DFT results

non-crystalline In–Ga–Zn oxide with [In]:[Ga]:[Zn] = 2:1:3, O atom (bonded to 2 In and 2 Zn; 3.81 Å from the defect) at interstitial H (charge -1; as H on metal; nearest metals Zn at 1.6 Å, Zn at 1.9 Å, Zn at 2.1 Å, Zn at 2.3 Å and Zn at 3.0 Å)
functional: r²SCAN
remark: not checked against measurements; a learned potential made the glass; usually not the lowest form at this charge; without the cell's charged background, about 0.2 eV higher per unit of positive charge; with the core hole its sign may differ
initial-state O 1s binding-energy shift (relative to its element's mean in the defect-free film): 0.19 eV
initial-state O 1s binding-energy shift (relative to the same atom without the defect): -0.17 eV

clean (0001) surface of ruthenium, reaction [C4H9S]* + HfCp(OMe)3 → OMe* + [C4H9S]Hf(C5H5)(OMe)2 (HfCp(OMe)3 = (cyclopentadienyl)trimethoxohafnium) at a full inhibitor layer of butanethiol (bound by BuSH → C4H9S* + ½ H2; 5.7 per nm²), 1.57 nm² cell, gas at 10 Pa
functional: transition-state theory on rev-vdW-DF2//r2SCAN+rVV10
remark: not checked against measurements; from a constrained structure, not a true saddle; with estimated vibrations
log10 of the rate constant of the reaction from the adsorbed state in s⁻¹ (250 °C): -56.2

gas-phase dissociative electron attachment e⁻ + Te(SiMe3)2 → Te(SiMe3) + SiMe3⁻
functional: PBE0-D3(BJ)//ωB97X-D3(BJ)
remark: not checked against measurements
thermochemical threshold energy at 0 K: 2.21 eV

CaPd2P2 (space group I4/mmm), r2SCAN structure
functional: r2SCAN + Boltzmann transport with a constant relaxation time
remark: this method missed its lab check on Hall coefficients for a constant mean free path; the mean Hall coefficient's sign depends on the scattering that is assumed
ordinary weak-field Hall coefficient at 295 K (negative if electron-like) (field along a): -0.783 ×10⁻¹⁰ m³/C
ordinary weak-field Hall coefficient at 295 K (negative if electron-like) (field along c): 0.563 ×10⁻¹⁰ m³/C
ordinary weak-field Hall coefficient at 295 K (negative if electron-like) (averaged over directions): -0.334 ×10⁻¹⁰ m³/C

tetragonal P42/nmc ZrO2 with Sc substituting 6.25% of the cation sites and charge-compensating vacancies on 1.56% of the O sites, clamped to the polar phase's (111) plane at +1% biaxial strain, in its own lowest orientation, one quasi-random Zr30Sc2O63 cell
functional: GGA-PBEsol
remark: not checked against measurements
theoretical band gap (counting any defect levels): 4.0 eV

polar orthorhombic (Pca21) HfO2 with Mg on 3.12% of the cation sites and compensating vacancies on 1.56% of the O sites, clamped to the polar phase's (111) plane at +3% biaxial strain, in its own lowest orientation, one quasi-random Hf31MgO63 cell
functional: r²SCAN
remark: not checked against measurements
shortest edge of the pseudocubic cell: 5.093 Å
middle edge of the pseudocubic cell: 5.111 Å
longest edge of the pseudocubic cell: 5.326 Å

oxygen vacancy in Ru(0001)/a-Al2O3/Ru(0001) stack, 3.6 Å from the electrode's outer plane at interface 2, in the amorphous Al2O3, at a site bonded to 3 Al, 10.5×10¹³ per cm²
functional: r²SCAN
remark: one site in one model; not checked against measurements
formation energy at the electrode's Fermi level (against O2 molecules): 6.61 eV
scavenging energy to move this site's O into the electrode (negative if favourable) (between the electrode's inner atoms): 7.54 eV
energy to move this site's O to the nearer interface (negative if favourable): 3.45 eV

β-Ga2O3 (space group C2/m), Ag on Ga's site, on the Ga site with 6 O neighbours at a mean 2.00 Å, net spin 1 μB at charge +1 and 2 μB at charge 0
functional: DD-r2SCAN
remark: the host also self-traps holes; such barriers missed their lab check, and real ones can be far lower
Marcus capture barrier (hole capture at charge 0): 0.05 eV

amorphous In-Zn-O with In:Zn = 1:5, Zn atom (bonded to 4 O; 3.28 Å from the defect) at an O vacancy holding two H (charge 0; as two H on metals; the missing O was bonded to 1 In and 3 Zn; nearest metals Zn at 2.0 Å, Zn at 2.1 Å, In at 2.4 Å, Zn at 2.6 Å and Zn at 2.6 Å)
functional: LAK on r2SCAN geometries
remark: such values missed their lab check; a learned potential made the glass
quadrupole coupling C_Q of ⁶⁷Zn: -15.8 MHz

P4mm KNbO3(001) slab between two VO2-terminated SrVO3(001) electrodes held at the same potential, 17 cation planes thick, ending in KO, cubic perovskite SrVO3 strained to fit the film, abrupt single-domain model
functional: PBEsol with a finer k-mesh on r2SCAN+rVV10 geometries
remark: the same calculation in HSE06 missed its lab check; sensitive to the k-mesh; sensitive to spin; carriers spilled into the film in r2SCAN+rVV10, so barriers and fields reflect a pinned band edge, not the interface
electron barrier (interface that the polarization points away from): -0.01 eV
electron barrier (interface that the polarization points toward): -0.10 eV
hole barrier (interface that the polarization points away from): 1.56 eV
hole barrier (interface that the polarization points toward): 1.65 eV

bare (010) surface of NiSi (space group Pnma, b < a and b < c), surface Si atom (bonded to 4 Ni and Si, and to Si of the adsorbate; 0.1 Å above the adsorbate-free surface's top heavy atom) beside intact adsorbed SiMeCl3, coverage 0.89 per nm²
functional: PBEsol ΔSCF on r2SCAN+rVV10 geometries
remark: its lab check passed, but had no case like this; the thin slab distorts; the surface is metastable, as it has a lower form; at best metastable, as a reacted form is lower
core-level Si 2p3/2 binding energy (from the Fermi level, calibrated to one measured line): 99.45 eV
core-level Si 2p3/2 binding-energy shift (relative to the substrate's own line): -0.31 eV

Cl substituting for Si at the metastable form of the coincidence interface of Si-terminated NiSi2(111) with O-terminated α-quartz SiO2(0001), one solute atom per 0.88 nm², matched at 7:4 surface cells, rotated by 19.1°, SiO2 strained by 2.4% and 2.4%
functional: GGA-PBEsol
remark: not checked against measurements; an idealized interface, with no sites tried inside the SiO2; the partner has distorted; the clean interface may be only metastable; the solute relaxes over 1 Å off that site
segregation energy from a substitutional site in bulk NiSi2 (negative if bound) (most stable site): -3.00 eV

amorphous HfO2 with 6.7 OH per nm², reaction O-H* + MoO2Cl2 → O-MoO2Cl* + HCl at a full inhibitor layer of acetylacetone (enol) (bound by Hacac + OH* → C5H7O2* + H2O; 3.3 per nm²), less one molecule per cell,, 1.19 nm² cell, gas at 10 Pa
functional: transition-state theory on optB88-vdW//r2SCAN+rVV10
remark: not checked against measurements; from a constrained structure, not a true saddle; one patch of a glass that a learned potential made; the products lie above the transition state; with estimated vibrations
log10 of the net rate per site in s⁻¹, ignoring competing reactions (250 °C): 4.2
log10 of the net rate per site in s⁻¹, ignoring competing reactions (400 °C): 4.0
log10 of the net rate per site in s⁻¹, ignoring competing reactions (550 °C): 3.8

alpha-quartz silicon dioxide, vacancy–phosphorus complex (V_O–P_Si), net spin 0 μB at charge +1 and 1 μB at charge 0, in a metastable form at charge 0
functional: DD-r2SCAN + one-dimensional multiphonon theory with HSE06 coupling
remark: the carrier changes its orbital on the way; one vibration describes it poorly; from an extrapolated curve; such values missed their lab check badly, and real capture can be far faster
direct multiphonon capture cross-section at 300 K (electron capture at charge +1): 1.2e-14 cm²

MoO2Cl2 on CH3-precovered Mo(110) (3.6 CH3/nm²), 1.12 nm² cell
functional: rev-vdW-DF2
shortest bond from adsorbate Mo to surface Mo: 2.34 Å
shortest bond from adsorbate Cl to surface Mo: 2.57 Å
shortest bond from adsorbate O to surface Mo: 2.08 Å
longest Mo-Cl bond length within the adsorbate: 2.62 Å
longest Mo-O bond length within the adsorbate: 2.08 Å

aqueous reaction between B(OH)2(OB(OH)2) and H3PO4 that yields P(O)(OH)2(OB(OH)2) plus B(OH)3, undissociated molecules at 1 mol/L in pure water, no explicit solvent
functional: LC-ωPBE-D3(BJ)/SMD//B3LYP-D4
remark: checked against only a few measurements
Gibbs energy of reaction at 25 °C: -2.3 kJ/mol

gaseous Si(NMe2)2(OH), name: bis(dimethylamido)(hydroxo)silicon
functional: binary-encounter-Bethe (BEB) theory on Hartree-Fock orbitals with an ωB97M-V threshold
remark: not checked against measurements
electron-impact ionization rate coefficient (Maxwellian electrons, kT = 2 eV): 8.3e-16 m³/s
electron-impact ionization rate coefficient (Maxwellian electrons, kT = 3 eV): 4.8e-15 m³/s
electron-impact ionization rate coefficient (Maxwellian electrons, kT = 5 eV): 2.7e-14 m³/s
electron-impact ionization rate coefficient (Maxwellian electrons, kT = 10 eV): 1.3e-13 m³/s

gaseous MnCp⁺, sextet, cation of: (cyclopentadienyl)manganese
functional: ωB97X-D3(BJ)
Mn-C distance (center to ligand): 2.253 Å

lithium metatantalate (space group R3c, #161), LiNbO3-type structure, in shear on (01-12) along [01-1-1], other stresses relaxed
functional: r²SCAN
strain energy (at 1.4% shear strain): 0.5 meV/atom
strain energy (at 3.5% shear strain): 3.3 meV/atom
strain energy (at 7% shear strain): 13.2 meV/atom
strain energy (at 10.5% shear strain): 29.4 meV/atom
strain energy (at 12.2% shear strain): 39.7 meV/atom
strain energy (at 14% shear strain): 51.2 meV/atom

Zn_1 on monolayer WSe2, unreacted with the surface
functional: rev-vdW-DF2
remark: the same calculation in r2SCAN+rVV10 missed its lab check
binding energy against the free atom (positive if bound): 0.15 eV

4H-carborundum, titanium interstitial, 4H polytype, charge +2, spin 1, about C3v symmetry, nucleus: C with 4 Si at 1.88 to 1.89 Å, 4.81 Å from the atom with the most spin, mean of 6 alike
functional: HSE
principal ¹³C hyperfine value (smallest in size): 2.15 MHz
principal ¹³C hyperfine value (middle in size): 2.21 MHz
principal ¹³C hyperfine value (largest in size): 2.98 MHz
core-polarization part of the isotropic ¹³C hyperfine coupling: -0.12 MHz

α-arsenic(III) selenide, magnesium substituting for arsenic, on the 4e site with 3 Se neighbours at a mean 2.42 Å
functional: HSE
remark: a charge may not be stable; not checked against measurements
highest stable charge: 3 e

fluorinated monoclinic HfO2(-111), with 18.3 F per nm², reaction Hf* + 4 F* + 3 Ga(NMe2)3(g) → Hf vacancy + HfF(NMe2)3(g) + 3 GaF(NMe2)2(g) at a top Hf atom (originally bonded to already come out onto the surface, 6.3 Å from its site, and has 6 F), in a rebuilt form of the surface, 1.31 nm² cell
functional: rev-vdW-DF2//r2SCAN+rVV10
remark: r2SCAN+rVV10 missed its lab check on which materials etch; the surface has many rebuilt forms, and lower ones may exist; the surface is metastable, as it has a lower form
overall reaction energy per atom removed: 3.47 eV

a shorted capacitor of wurtzite AlN (0001) between Al(111) electrodes, 8 cation planes thick, fcc Al strained to fit the film, abrupt single-domain model
functional: HSE06 band edges on the r2SCAN+rVV10 line-up
remark: this method missed its lab check; an electrode reconstructed
electron barrier (interface that the polarization points away from): 2.35 eV
electron barrier (interface that the polarization points toward): 2.44 eV
hole barrier (interface that the polarization points away from): 3.33 eV
hole barrier (interface that the polarization points toward): 3.23 eV

[Hg(H2O)6]²⁺ + CH2N5⁻ = [Hg(CH3N5)(OH)(H2O)2]⁺ + 3 H2O (aqueous), ligand, in any protonation state: 5-aminotetrazolate
functional: LC-ωPBE-D3(BJ)/SMD//B3LYP-D4 with no outer waters
remark: the same calculation in ωB97M-V/SMD missed its lab check; the method's mean absolute error on like measurements is 8.8 log units
log10 of the binding constant at 25 °C: 19.4

underdense amorphous InGaZnO4 of density 4.75 g/cm³, O atom (bonded to 1 In, 1 Ga and 2 Zn; 3.76 Å from the defect) at interstitial H (charge -1; as H on metal; nearest metals Ga at 1.6 Å, Ga at 3.3 Å, Zn at 3.5 Å, Zn at 3.5 Å and Ga at 3.6 Å)
functional: LAK on r2SCAN geometries
remark: such values missed their lab check; a learned potential made the glass; usually not the lowest form at this charge; includes a lasting rearrangement of the glass
quadrupole coupling C_Q of ¹⁷O: 1.97 MHz

gas-phase dissociative electron attachment e⁻ + GeMe3(dmae) → GeMe3 + dmae⁻, dmae: 2-dimethylaminoethoxo
functional: PBE0-D3(BJ)//ωB97X-D3(BJ)
remark: not checked against measurements
thermochemical threshold energy at 0 K: 2.16 eV

gas-phase dissociation MoCpMe⁻ → MoCp + CH3⁻
functional: ωB97M-V//ωB97X-D3(BJ)
remark: not checked against measurements
dissociation energy at 0 K: 3.50 eV

Rh(CH3)(CO)2 on the (111) surface of rhodium
functional: rev-vdW-DF2
remark: this method missed its lab check
formation energy (against Rh(s), CH4(g), H2O(g) and H2(g)): 2.99 eV

amorphous Ga-Zn-O with Ga:Zn = 2:1, H atom (neighbours Zn at 1.71 Å (which has 3 O), Ga at 1.76 Å (4 O); nearest O at 2.45 and 2.56 Å) at an O vacancy holding one H (charge 0; as H on metal; the missing O was bonded to 2 Ga and 2 Zn; nearest metals Zn at 1.7 Å, Ga at 2.1 Å, Zn at 2.4 Å, Ga at 2.5 Å and Ga at 3.5 Å)
functional: r²SCAN
remark: not checked against measurements; a learned potential made the glass; this form is never the stable one in HSE06
isotropic ¹H hyperfine coupling: 4.6 MHz
principal ¹H hyperfine value (smallest in size): 3.5 MHz
principal ¹H hyperfine value (middle in size): 3.8 MHz
principal ¹H hyperfine value (largest in size): 6.4 MHz

gaseous Fe(O2CH), name: (formato)iron
functional: ωB97X-D3(BJ)
remark: a ground state's spin is unsure
zero-point energy: 0.632 eV
lowest harmonic wavenumber: 222 cm-1
highest harmonic wavenumber: 3081 cm-1

monoclinic HfO2, space group P21/c, doped with lutetium (6.25% of cation sites) and containing 1.56% compensating oxygen vacancies, stress-free, one quasi-random Hf30Lu2O63 cell
functional: GGA-PBEsol
remark: not checked against measurements
energy relative to the polar Pca21 phase: -54.5 meV per formula unit